crystal & case & method & orientationally averaged effective hole mass (harmonic average) [m₀] \\
\hline
urea phase I (CH4N2O) & under an applied pressure of 2 GPa & rVV10 & 4.460 \\